Simulation summary

Calculations on NaYIn2Cl6 (R3) with r²SCAN yield a mean electron effective mass of 0.87 electron masses.

With rVV10, we obtain for Pb3CdSSe3 (Imm2) (+0.5% biaxial strain in the (001) plane) a calculated smallest direct gap of 1.052 eV.

Calculations on 2H delafossite silver aluminate (+1.5% uniaxial strain along [1-100]) with r²SCAN yield a calculated smallest direct gap of 3.010 eV.

Calculations on Sc2AlSiGe (Imm2) with HSE yield an elastic Debye temperature of 483.2 K.

Calculations on wurtzite zinc selenide with HSE yield a calculated band gap of 2.48 eV. Experiment gives it a band gap of 2.8 eV (wurtzite, 300 K, direct).

Calculations on CoRuPd2Si2 (P-4m2) with WC yield a net magnetic moment of 0.27 μB per atom.

With vdW-DF-cx, we obtain for Zr6WPt (I4/mmm) (-2.4% uniaxial strain along [110], other dimensions held) a density of states within about 0.2 eV of the Fermi level of 1.100 states/eV per atom.

Calculations on Ag2HgO4 (I41/a) with GGA-PBEsol yield a formation energy of -0.16 eV per atom.